Simulation summary

Crystal	Symmetry	Theory	Result
K3Na3ScCl8	R-3m	r2SCAN+rVV10	E_f -2.20 eV/atom
Pd6Ag3Sb	P21/m	DFT (r2SCAN)	ρλ figure of merit along the worst transport axis 24.6 ×10⁻¹⁶ Ω m²
AlGa3Ti5	No. 193	DFT (r2SCAN)	density 5.51 g/cc
GaCuLaSrO5	No. 9	r2SCAN+U	principal EFG component V_zz at the Sr site -2.65 ×10²¹ V/m²; quadrupole asymmetry parameter for strontium 0.98; absolute value of the nuclear quadrupole coupling constant of strontium 19.5 MHz; maximum strontium nuclear quadrupole resonance (NQR) frequency 2.99 MHz; principal EFG component V_zz at the La site -11.4 ×10²¹ V/m²; quadrupole asymmetry parameter for lanthanum 0.38
Zr6GeTe2	No. 189	DFT (r2SCAN)	density 7.42 g/cc
BiMg5Y6	No. 71	DFT (r2SCAN)	Y 4d PDOS at E_F (states/eV/Y atom) 1.13; Bi 6s PDOS at E_F (states/eV/Bi atom) 0.003; Bi 6p PDOS at E_F (states/eV/Bi atom) 0.082
La2MgMnO6	C2/m	r2SCAN+U	effective mass of holes in the b direction 1.9 m_e; hole effective mass at 11° from the a axis 5.6 m_e; hole effective mass at 11 degrees from the direction perpendicular to the ab plane 7.4 m_e
BiNd2	No. 139	r2SCAN+rVV10	mean Bader basin volume V_Bader of Nd 26.2 Å³; mean Bader basin volume V_Bader of Bi 42.6 Å³
KRb6CsO	No. 1	DFT (r2SCAN)	ρλ figure of merit along the worst transport axis 42.6 ×10⁻¹⁶ Ω m²
Bi4(P2Se6)3	P-1	r2SCAN+rVV10	E_f -0.25 eV/atom
PtMgTeO6	No. 102	r2SCAN shifted to the HSE06 gap	refractive index at 589 nm (E ⊥ c) 2.23; c-axis refractive index at 589 nm 2.46
BaSi7P10	No. 1	DFT (r2SCAN)	energy offset between the first and second valence bands 0.34 eV